[r²SCAN] Bi2Hf25Zr13Ge12O104 (I-4): D_calc = 8.32 g/cm3, E_compound − E_competing phases = 26 meV/atom, E_coh = 6.93 eV per atom
[r2SCAN+rVV10] Li4InGa3O8 (P4332): D_calc = 5.39 g/cm3, E_coh = 4.72 eV per atom